DFT results

crystal & case & functional & Si-Ga distance at the transition state (a bond that the reaction forms) [Å] & Cl-Ga distance at the transition state (a bond that the reaction forms) [Å] & Si-Cl distance at the transition state (a bond that the reaction breaks) [Å] & lower bound on the transition state's imaginary frequency [cm-1] \\
\hline
clean GaN(0001)-2×2 with Ga adatoms & reaction SiH2Cl2(g) → SiH2Cl* + Cl* (dissociative adsorption; SiH2Cl goes to the Ga adatom and Cl to the Ga rest atom) at an adatom and the nearest rest atom (bare Ga and bare Ga), 1.05 nm² cell & r2SCAN+rVV10 & 3.52 & 2.43 & 2.19 & 100 \\